formula, system, functional, remark, result
a 6-atom Pd cluster on α-cristobalite SiO2(101) with 4.9 F per nm², "lowest form found, unreacted with the surface", GGA-PBEsol, the same calculation in r2SCAN+rVV10 missed its lab check, energy per atom relative to the bulk metal 2.10 eV; binding energy per atom against free atoms (positive if bound) 2.35 eV; energy to split into adsorbed clusters of 3 and 3 atoms 4.01 eV
Zn_2 adsorbed on pristine β-Si3N4(0001), "lowest form found, unreacted with the surface", GGA-PBEsol, "the same calculation in r2SCAN+rVV10 missed its lab check; the surface is metastable, as it has a lower form; the flat form isn't level", energy per atom relative to the bulk metal -0.02 eV; binding energy per atom against free atoms (positive if bound) 1.60 eV